DFT results

- Nb5Co6Pt (Immm): OFR2 (remark: doubtful: it includes the strain energy of another functional's geometry) formation enthalpy -0.12 eV/atom
- Mg3Cd4S6Se (Cm), Ga substituting for Cd (site 1 of 4), 1 in 8: r2SCAN substitution energy E_sub 1.27 eV